Computed values

r²SCAN run on LaAg9Zn3 in No. 12 finished: stiffness matrix element C44 = 36.5 GPa, stiffness matrix element C55 = 19.1 GPa, stiffness matrix element C66 = 19.7 GPa, stiffness matrix element C15 = -4.3 GPa, stiffness matrix element C25 = -2.0 GPa, stiffness matrix element C35 = 1.1 GPa
r²SCAN run on Nb2Ru3Zn in No. 65 finished: stiffness matrix element C11 = 339 GPa, stiffness matrix element C12 = 163 GPa, stiffness matrix element C13 = 189 GPa, stiffness matrix element C22 = 367 GPa, stiffness matrix element C23 = 178 GPa, stiffness matrix element C33 = 376 GPa